Simulation summary

Calculations on zincblende indium monophosphide ((001) biaxial strain, ε = +1%) with HSE06@PBE yield a calculated minimum direct band gap of 0.979 eV. When unstrained InP (sphalerite, F-43m) is measured, the band gap is 1.35 eV (at Γ).
Calculations on SnZrCa2O6 (P4/mmm, tetragonal) (keeping the Pb2ZrSnO6 lattice) with GW (G₀W₀@PBE) yield a calculated minimum direct band gap of 3.957 eV.